Simulation summary

AlN(0001), with NH2 on three in four of the top Al atoms and NH3 on the rest, (dimethylamino)trimethylsilane adsorbed, 1.00 nm² cell by r2SCAN+rVV10 (remark: the polar slab has an unscreened field) -> difference in cell dipole moment, after minus before adsorption (positive if its positive end points outward) 0.10 e Å, zero-point correction to the adsorption energy, ΔE_ZPE 0.03 eV, harmonic ΔS of adsorption at 250 °C and 1 bar -177 J/(mol K)
β-Si3N4 (0001) with surface densities of 6.0 nm⁻² for NH2 and 6.0 nm⁻² for NH, surface N atom (bonded to 2 H and Si, and to Hf of the adsorbate; donating 2 H bonds to N; level with the adsorbate-free surface's top heavy atom) beside intact adsorbed HfBr4, coverage 0.67 per nm² by r2SCAN+rVV10 -> shortest N–H bond length 1.04 Å, distance from N to its farthest bonded H neighbor 1.05 Å, N–Si bond length 1.81 Å, r(N_surf–Hf_ads) 2.19 Å, minimum d(H···A) for hydrogen bonds donated to N 1.81 Å
hexagonal zinc oxide in P63mc, S replacing O at the I2 fault, (0001) plane,, charge 0 by r²SCAN (remark: not checked against measurements) -> E_seg at the site nearest the fault plane, negative for binding -0.093 eV, change in fault energy per 1% of sites, estimated for a dilute random solid solution -1.1 mJ/m²
isolated Ru adatom on Ru(0001) with 0.25 ML of Ti substituted into the surface layer by r2SCAN+rVV10 (remark: the added element's arrangement is assumed) -> nearest Ti neighbor distance in the transition-state geometry of the most favorable hop 2.30 Å, vertical distance above the clean surface's outermost atom at the saddle of the minimum-barrier hop 1.73 Å, Bader partial charge at the lowest-barrier hop's transition state -0.32 e, abs(μ_spin) on the adatom (Hirshfeld, easiest-hop saddle) 1.01 μ_B
alpha-quartz silica in P3221, C-Ge pair (C_Si–Ge_Si), charge +1, C1 symmetry by PBEsol at r2SCAN's lattice -> mean C–O distance (defect C to 3 O neighbours) 1.287 Å
F on O's site in amorphous In-Ga-Zn oxide (In:Ga:Zn = 2:1:2), at an O site originally bonded to Ga at 1.90 Å, In at 2.04 Å, In at 2.11 Å by HSE06 (relaxed in HSE06) (remark: a learned potential made the glass; not checked against measurements; one site in one model) -> V_O filling energy per ½F2 (charge 0 vacant, +1 occupied, εF at the CBM, negative if energy is released) -3.98 eV, V_O filling energy per ½F2 (charge +2 vacant, +1 occupied, εF at the CBM, negative if energy is released) -3.71 eV
amorphous InGaZnO4, O atom (bonded to 1 In, 1 Ga and 1 Zn; 3.03 Å from the defect) at an O vacancy holding two H (charge +2; as one H on metal and a hydroxyl; the missing O was bonded to 1 In, 1 Ga and 1 Zn; nearest metals Zn at 1.9 Å, Ga at 2.0 Å, In at 2.5 Å, Ga at 2.7 Å and Ga at 3.1 Å) by LAK on r2SCAN geometries (remark: such values missed their lab check; a learned potential made the glass) -> ¹⁷O NMR quadrupolar coupling parameter C_Q -3.63 MHz
gas-phase electron-impact dissociative ionization CS + e⁻ → S⁺ + C + 2e⁻ by ωB97M-V//ωB97X-D3(BJ) (remark: not checked against measurements) -> 0 K thermochemical limit for the reaction 17.73 eV